Simulation summary

Br₃InZn (#1), silver substitutional on zinc (Ag_Zn) (site 1 of 2), site fraction 1/6 by PET-OMat-S (machine-learned potential) → ΔE_sub 1.6 eV